Crystal	System	Theory	Remark	E<sub>elec</sub>(PC) rel. to isolated reactants [kJ mol⁻¹]
Si(GeH<sub>3</sub>)<sub>3</sub>-H + OH⁻ (aqueous Si-H cleavage, SiGe cluster model)	3 extra explicit H2O, [etchant] = 1 M, associative pathway	ωB97M-V/SMD//B3LYP-D4	this method missed its lab check	-89.8
F⁻ attack on a Si(GeH<sub>3</sub>)<sub>2</sub>F-GeH<sub>3</sub> cluster representing SiGe with Si–Ge bond rupture in aqueous medium	3 extra explicit H2O, [etchant] = 1 M, associative pathway	ωB97M-V/SMD//B3LYP-D4	this method missed its lab check	-135.6
splitting of the Ge–Ge bond of the SiGe model cluster Ge(GeH<sub>3</sub>)(SiH<sub>3</sub>)(OH)-GeH<sub>3</sub> in water with OH⁻ as the etching species	3 extra explicit H2O, [etchant] = 1 M, associative pathway	ωB97M-V/SMD//B3LYP-D4	this method missed its lab check	-41.4
acid hydrolysis of the Ge–O bond in the GeO<sub>2</sub> cluster model GeCl(OH)<sub>2</sub>-OGeH<sub>3</sub> by aqueous H<sub>3</sub>O⁺	3 extra explicit H2O, [etchant] = 1 M, associative pathway	ωB97M-V/SMD//B3LYP-D4	this method missed its lab check	-35.7
the aqueous cleavage of the Si-Si bond of SiH(SiH3)2-SiH3 (a cluster model of silicon) by water (helped by F⁻)	3 further explicit waters, etchant at 1 mol/L, associative path	ωB97M-V/SMD//B3LYP-D4	this method missed its lab check	-75.9
HF<sub>2</sub>⁻ attack on a Si(OH)<sub>3</sub>-GeH<sub>3</sub> cluster representing SiGe with Si–Ge bond rupture in aqueous medium	3 extra explicit H2O, [etchant] = 1 M, associative pathway	ωB97M-V/SMD//B3LYP-D4	this method missed its lab check	-157.4
H<sub>3</sub>PO<sub>4</sub>-assisted hydrolysis of the Si–O bond in the SiO<sub>2</sub> cluster model Si(OSiH<sub>3</sub>)(OH)<sub>2</sub>-OSiH<sub>3</sub> in aqueous solution	3 extra explicit H2O, [etchant] = 1 M, associative pathway	ωB97M-V/SMD//B3LYP-D4	this method missed its lab check	-33.0
Ta–O bond cleavage in TaO(OH)<sub>2</sub>-OTaO(OH)<sub>2</sub> (a cluster model of Ta<sub>2</sub>O<sub>5</sub>) by HF in aqueous solution	plus 3 explicit H2O, etchant conc. 1 M, route beginning with attachment of the incoming group to the metal	ωB97M-V/SMD//B3LYP-D4	this method missed its lab check; includes the metal's uptake of water; the metal may hold too few waters; forms with a further bridge, which can be much lower, were left out	-148.5
Si-C hydrolysis step in acidic wet etching of low-k OSG (modeled by the SiF<sub>3</sub>-CH<sub>3</sub> cluster) with aqueous H<sub>3</sub>O⁺	1 further explicit water, etchant at 1 mol/L, associative path	ωB97M-V/SMD//B3LYP-D4	this method missed its lab check; a structure keeps a stray imaginary mode; with so few waters the separated reactants lie too high, so the etchant seems too reactive	-55.7
the aqueous cleavage of the Ta-O bond of TaO(OH)2-OTaO(OH)2 (a cluster model of Ta2O5) by NH2OH (by its O)	3 further explicit waters, etchant at 1 mol/L, a path on which the metal first binds the new group	ωB97M-V/SMD//B3LYP-D4	this method missed its lab check; includes the metal's uptake of water; the metal may hold too few waters; forms with a further bridge, which can be much lower, were left out	-108.4
cleavage of the Si–Si bond in the Si cluster model Si(SiH<sub>3</sub>)F<sub>2</sub>-SiH<sub>3</sub> by aqueous OH⁻	3 extra explicit H2O, [etchant] = 1 M, associative pathway	ωB97M-V/SMD//B3LYP-D4	this method missed its lab check	-240.9
F⁻ attack on a Si(OH)F<sub>2</sub>-OSiH<sub>3</sub> cluster representing SiO<sub>2</sub> with Si–O bond rupture in aqueous medium	2 extra explicit H2O, [etchant] = 1 M, associative pathway	ωB97M-V/SMD//B3LYP-D4	this method missed its lab check	-89.8
aqueous cleavage of the In-O bond of In(OH)2(H2O)-OZn(OH)(H2O)2 (a cluster model of an oxide of In, Ga, Zn or Sn, such as IGZO or ITO) by HF	plus 3 explicit H2O, etchant conc. 1 M, route beginning with attachment of the incoming group to the metal	ωB97M-V/SMD//B3LYP-D4	this method missed its lab check; includes the metal's uptake of water; the metal may hold too few waters; forms with a further bridge, which can be much lower, were left out	-87.8
the aqueous cleavage of the Ge-O bond of GeCl2(OH)-OGeH3 (a cluster model of GeO2) by HCl	3 further explicit waters, etchant at 1 mol/L, its parts already together, associative path	ωB97M-V/SMD//B3LYP-D4	this method missed its lab check	-22.2
aqueous-phase HF attack that cleaves the Hf–O bond of the Hf-silicate model cluster Hf(OH)<sub>3</sub>-OSi(OH)<sub>3</sub>	plus 3 explicit H2O, etchant conc. 1 M, route beginning with attachment of the incoming group to the metal	ωB97M-V/SMD//B3LYP-D4	this method missed its lab check; includes the metal's uptake of water; the metal may hold too few waters; forms with a further bridge, which can be much lower, were left out	-145.4
the aqueous cleavage of the Ge-O bond of Ge(OH)3-OSi(OH)3 (a cluster model of SiGe's oxide) by HF	3 further explicit waters, etchant at 1 mol/L, associative path	ωB97M-V/SMD//B3LYP-D4	this method missed its lab check	-57.8